Computed values

Calculations on the O_i–W_In center in bixbyite indium oxide [Ia-3, no. 206] (charge +3, C1 symmetry, atom: the defect's O, with 1 O, 1 W and 1 In as neighbours) with DFT-r2SCAN yield a largest wavenumber from the one-atom partial Hessian (rest of the lattice frozen) of 710 cm⁻¹, a second-highest vibrational wavenumber from the single-atom partial Hessian (all other atoms frozen) of 512 cm⁻¹ and a lowest vibrational wavenumber from the single-atom partial Hessian (all other atoms frozen) of 306 cm⁻¹.

Calculations on the O_i–Al_Y center in cubic yttrium oxide [Ia-3, no. 206] (charge +2, C1 symmetry, atom: the defect's O, with 2 O, 1 Al and 1 Y as neighbours) with DFT-r2SCAN yield a largest wavenumber from the one-atom partial Hessian (rest of the lattice frozen) of 705 cm⁻¹, a second-highest vibrational wavenumber from the single-atom partial Hessian (all other atoms frozen) of 498 cm⁻¹ and a lowest vibrational wavenumber from the single-atom partial Hessian (all other atoms frozen) of 363 cm⁻¹.

With DFT-r2SCAN, we obtain for the Va_Ga–N_As center in zinc-blende gallium arsenide (charge -3, C3v symmetry, atom: the defect's N, with 3 Ga as neighbours) a largest wavenumber from the one-atom partial Hessian (rest of the lattice frozen) of 596 cm⁻¹, a second-highest vibrational wavenumber from the single-atom partial Hessian (all other atoms frozen) of 595 cm⁻¹ and a lowest vibrational wavenumber from the single-atom partial Hessian (all other atoms frozen) of 253 cm⁻¹.

With DFT-r2SCAN, we obtain for the N_O–Al_Hf center in ordered Hf0.5Zr0.5O2 [Pc, no. 7] (polar orthorhombic phase, Hf and Zr in alternate (001) planes, charge +1, at a 3-fold site of O, C1 symmetry, atom: the defect's N, with 1 O, 1 Al and 1 Zr as neighbours) a largest wavenumber from the one-atom partial Hessian (rest of the lattice frozen) of 682 cm⁻¹, a second-highest vibrational wavenumber from the single-atom partial Hessian (all other atoms frozen) of 601 cm⁻¹ and a lowest vibrational wavenumber from the single-atom partial Hessian (all other atoms frozen) of 382 cm⁻¹.

Calculations on the Na_Zn–Ga_Zn center in wurtzite zinc oxide (charge 0, C1 symmetry, atom: the defect's Na, with 4 O as neighbours) with DFT-r2SCAN (remark: the defect has a further local mode, which wasn't calculated) yield a largest wavenumber from the one-atom partial Hessian (rest of the lattice frozen) of 299 cm⁻¹, a second-highest vibrational wavenumber from the single-atom partial Hessian (all other atoms frozen) of 282 cm⁻¹ and a lowest vibrational wavenumber from the single-atom partial Hessian (all other atoms frozen) of 267 cm⁻¹.

With DFT-r2SCAN, we obtain for the Si_Al–Be_Al center in 2H-aluminum nitride (charge 0, C1 symmetry, atom: the defect's Be, with 4 N as neighbours) a largest wavenumber from the one-atom partial Hessian (rest of the lattice frozen) of 570 cm⁻¹, a second-highest vibrational wavenumber from the single-atom partial Hessian (all other atoms frozen) of 561 cm⁻¹ and a lowest vibrational wavenumber from the single-atom partial Hessian (all other atoms frozen) of 451 cm⁻¹.

Calculations on the point defect P_Al in α-alumina (charge -1, C3 symmetry, atom: the defect's P, with 3 O as neighbours) with RPBE at r2SCAN's lattice yield a largest wavenumber from the one-atom partial Hessian (rest of the lattice frozen) of 336 cm⁻¹.

Calculations on Cl on C's site next to Ga on Si's site in 4H-SiC [P63mc] (4H polytype, charge -1, C1 but nearly Cs symmetry, atom: the defect's Cl, with 3 Si and 1 Ga as neighbours) with HSE06 at r2SCAN's lattice yield a largest wavenumber from the one-atom partial Hessian (rest of the lattice frozen) of 324 cm⁻¹.